Q: What does HSE give for a (100) slab of tetragonal KAg₂VO₄ (space group No. 121) (8.7 Å thick film)?
A: The E_vac − E_VBM is 6.17 eV.

Task: estimate the HSE result for a (101̄1) slab of rhombohedral Y₂Se₃ (space group No. 167) (11.7 Å thick film).
Answer: E_vac − E_VBM 6.07 eV

Q: What does rMS-RPBEl give for a (110) slab of orthorhombic SrCaAuN (space group No. 63) (10.8 Å thick film)?
A: The E_vac − E_VBM is 2.28 eV.

Task: estimate the LDA result for a nanosheet of orthorhombic ordered GeSe₀.₅Te₀.₅ (space group No. 26) (2 ML) (remark: doubtful: the cells may differ in a second way, such as a distortion that only some of them made, so their differences needn't come from the stated change).
Answer: E_vac − E_VBM 4.58 eV

Task: estimate the vdW-DF2 result for a nanosheet of hexagonal ordered InTe₀.₅Se₀.₅ (space group No. 186) (2 ML) (remark: doubtful).
Answer: E_vac − E_VBM 6.06 eV

Q: What does rev-vdW-DF2 give for a nanosheet of orthorhombic MoSSe (space group No. 51) (1-layer-thick film)?
A: The E_vac − E_VBM is 5.79 eV.

Q: What does PBEsol+D3(BJ) give for a (001) slab of β-CsBiS₂ (10.8 Å thick film)?
A: The E_vac − E_VBM is 4.20 eV.

Q: What does GGA-PBEsol give for a (112̄0) slab of hexagonal Ca₂Cu₂AsSb (space group No. 187) (6.4 Å thick film)?
A: The E_vac − E_VBM is 4.19 eV.

Q: What does HSE12s give for a nanosheet of Hf₂TiSe₆?
A: The E_vac − E_VBM is 6.03 eV.

Task: estimate the vdW-DF2 result for the (100) surface of Ga5As4Sb (space group I-4) (18.2 Å film).
Answer: E_vac − E_VBM 4.84 eV

Task: estimate the r²SCAN result for a (101̄0) slab of α-UO₃ (space group No. 164) (13.0 Å thick film).
Answer: E_vac − E_VBM 7.71 eV

Q: What does BLYP give for a (100) slab of tetragonal ordered Mg₀.₈Zn₀.₂Se (space group No. 119) (6.2 Å thick film)?
A: The E_vac − E_VBM is 5.42 eV.

Task: estimate the GGA-PBEsol result for a (100) slab of tetragonal Mg₂AgAlS₄ (space group No. 121) (5.7 Å thick film).
Answer: E_vac − E_VBM 6.10 eV

Q: What does GGA-PBEsol give for the (100) surface of CuInTe2 (space group Pmn21) (11.0 Å film)?
A: The E_vac − E_VBM is 4.62 eV.

Q: What does rev-vdW-DF2 give for a sheet of ZrS2IBr (space group P-1) (2 layers)?
A: The E_vac − E_VBM is 6.20 eV.

Task: estimate the HSE06+D3(BJ) result for a sheet of Zr3S2Se4 (space group C2/m) (1 layer).
Answer: E_vac − E_VBM 6.34 eV